Calculated properties

| Crystal | Space group | Case | Method | Remark | Result | experimental value |
|---|---|---|---|---|---|---|
| Ba2AcN2Cl | Cm | no spin | r2SCAN+rVV10 | - | E_form -1.55 eV atom⁻¹ | - |
| trigonal Bi2Sb | P-3m1, #164 | - | PBEsol, harmonic | - | lowest non-acoustic phonon frequency at Γ using the PBEsol functional (negative values denote imaginary modes) 86 cm-1; highest Γ-point phonon frequency without LO-TO splitting (PBEsol) 123 cm-1; minimum phonon wavenumber over wave vectors that double the unit cell (DFT-PBEsol, negative when imaginary) -90 cm-1; GGA-PBEsol frequency of the leading phonon instability (negative, 0 if absent) -90 cm-1; highest phonon frequency calculated with PBEsol 124 cm-1 | - |
| monoclinic Bi2BrI | C2/m, #12 | temperature: 600, bands: hse06 | Boltzmann transport with scattering in proportion to the density of states (r2SCAN's bands fitted to HSE06's, with spin-orbit coupling) | - | thermoelectric power of the undoped compound at 600 K, with relaxation time inversely proportional to the density of states -55 μV K⁻¹ | - |
| trigonal Hf2MgN3 | P-3m1, #164 | - | DFT (PBEsol) | - | net magnetization 0.00 μB/atom | - |
| hexagonal CsLiTe | P-6m2, #187 | - | HSE06 hybrid DFT | - | calculated direct gap E_g^dir 2.75 eV; density ρ 3.94 g/cm^3 | - |
| tetragonal Au2Se | P4/nmm, #129 | - | HSE06 hybrid DFT | - | calculated E_g 0.33 eV | - |
| monoclinic B3Be2O24P7 | P2/c, #13 | - | r2SCAN+rVV10 | - | net magnetization 0.00 μB/atom | - |
| 3R-MoSe2 | - | - | HSE06 hybrid DFT | - | calculated direct gap E_g^dir 1.80 eV | MoSe2 (2H, P63/mmc): smallest direct gap 1.69 eV (single crystal, 77 K, A exciton series limit, E perpendicular to c, exciton absorption series) |
| tetragonal Al2HgTe4 | P-42m, #111 | - | r2SCAN+rVV10 | - | V/N 32.1 Å3/atom | - |
| tetragonal K2MgSnTe4 | I-42m, #121 | - | r2SCAN+rVV10 | - | net magnetization 0.00 μB/atom | - |
| trigonal AsPSe3 | P3, #143 | - | r2SCAN meta-GGA | - | E_form -0.04 eV atom⁻¹ | - |
| orthorhombic Al6Re | Cmcm, #63 | - | r2SCAN+rVV10 | - | ħω_p (largest principal component) 3.59 eV; plasma frequency spread Δω_p (max − min) 1.13 eV | - |
| SrAl2O(BO3)2 | R-3c | - | r2SCAN+rVV10 | - | calculated direct gap E_g^dir 5.19 eV | - |
| tetragonal PtSiTh | I4_1md, #109 | - | r2SCAN meta-GGA | - | E_form -1.27 eV atom⁻¹ | - |
| Tl2Te3(PF6)2 | P1 | - | r2SCAN+rVV10 | - | density ρ 4.95 g/cm^3; ΔE vs. competing phases 36 meV per atom; cohesive energy per atom 3.85 eV atom⁻¹ | - |
| La3BBi | Pm-3m | - | r2SCAN meta-GGA | - | E_form -0.52 eV atom⁻¹ | - |
| trigonal CdLaLiSb2 | P3m1, #156 | - | r2SCAN meta-GGA | without LO-TO splitting | highest Γ-point phonon frequency 276 cm-1 | - |
| MgAuSb | P63mc | - | DFT (PBE) | - | E_form -0.34 eV atom⁻¹ | - |
| orthorhombic Br4CaPb | P2_12_12, #18 | - | rev-vdW-DF2 | - | V/N 34.5 Å3/atom | - |
| orthorhombic BaCs2F4 | Cmmm, #65 | - | r2SCAN meta-GGA | - | low-frequency dielectric constant 6.2 | - |
| hexagonal CO3Sr | P6_3mc, #186 | - | HSE06 hybrid DFT | - | calculated E_g 6.13 eV | - |
| monoclinic AuGeSb2Se5 | P2/m, #10 | - | r2SCAN+rVV10 | - | V/N 25.9 Å3/atom | - |
| cubic Bi3Sr4Te | Pm-3m, #221 | - | r2SCAN meta-GGA | - | density ρ 5.81 g/cm^3; ΔE vs. competing phases 234 meV per atom; cohesive energy per atom 3.08 eV atom⁻¹; DOS at the Fermi level 1.38 per eV per atom | - |
| Be3B2N | P-6m2 | - | a learned potential, at 300 K with vibrations, on a structure that the potential relaxed and DFT didn't | - | finite-temperature volume V at 300 K (MLIP, vibrations included) 7.23 Å3/atom | - |
| hexagonal C3N4 | P-6m2, #187 | - | HSE06 hybrid DFT | - | calculated E_g 2.50 eV | - |
| LiRh4AlGe2 | P4/mmm | - | r2SCAN meta-GGA | - | density ρ 9.38 g/cm^3; ΔE vs. competing phases 42 meV per atom; cohesive energy per atom 5.06 eV atom⁻¹; DOS at the Fermi level 0.29 per eV per atom | - |
| trigonal HfSb2Se5 | P-3m1, #164 | - | r2SCAN+D4 | - | minimum energy spacing between the highest and second-highest valence bands near the band edge 0.68 eV; hole effective mass in the lightest direction 0.41 m₀; effective hole mass m_h* along the direction of largest mass 0.64 m₀; energy separation to the next band at the valence band maximum 1.22 eV; electron effective mass averaged in the layer plane 0.45 m₀ | - |
| tetragonal NiSn2 | I4/mcm, #140 | - | r2SCAN meta-GGA | - | V/N 18.8 Å3/atom | - |
| rhombohedral As2Mo6S6Tb | R-3, #148 | - | r2SCAN meta-GGA | 4f moments left out | net magnetization 0.00 μB/atom | - |
| cubic Cl6SiTl2 | Fm-3m, #225 | temperature: 600, doping: 21 | r2SCAN meta-GGA | - | best-axis power factor S²σ at optimal electron doping at 600 K for a relaxation time of 10 fs 7.8 μW/(cm K²); conductivity mass for p-type doping of 10²¹ cm⁻³ at 600 K 1.32 m₀; complexity factor N_v*K* for p-type doping of 10²¹ carriers/cm³ at 600 K 2.4; p-type PF_max (best axis, 600 K, τ = 10 fs) 33.6 μW/(cm K²) | - |
| tetragonal Br2Cu2O4Sr3 | I4/mmm, #139 | - | rev-vdW-DF2 | - | net magnetization 0.00 μB/atom | - |
| monoclinic HISi | P2_1/m, #11 | - | HSE06 hybrid DFT | - | calculated E_g 2.19 eV | - |